CdCoFe2V2O10 [Pmn21] | r2SCAN | energy of formation -1.9 eV per atom